compound & symmetry & case & theory & N↑ − N↓ summed over all In atoms [electrons] & N↑ − N↓ summed over all Ir atoms [electrons] & N↑ − N↓ summed over all O atoms [electrons] \\
\hline
bixbyite In2O3 & Ia-3, cubic & Ir-on-In substitution, charge +1, spin 1/2, on the In site with 6 O at a mean 2.18 Å, about Ci symmetry & r2SCAN on HSE06 geometries & 0.02 & 0.69 & 0.29 \\